transition-state theory on optB88-vdW//r2SCAN+rVV10 run on AlN(0001), with NH2 on three in four of the top Al atoms and NH3 on the rest, carrying the product of Ru(tmm)(CO)3 → Ru(tmm)(CO)2* + CO, reaction Ru(tmm)(CO)2* + H2 → RuH(CO)2(tmm·H)* (and then RuC6H8O2 leaves to the gas), surface cell area 1.00 nm², p = 10 Pa (remark: not checked against measurements; an upper limit; the polar slab has an unscreened field; the precursor's own reaction is doubtful; the saddle may be that of another motion) finished: log10 of the net rate per site in s⁻¹, ignoring competing reactions (150 °C) = -5.0, log10 of the net rate per site in s⁻¹, ignoring competing reactions (250 °C) = -3.3, log10 of the net rate per site in s⁻¹, ignoring competing reactions (350 °C) = -2.1, log10 of the net rate per site in s⁻¹, ignoring competing reactions (450 °C) = -1.3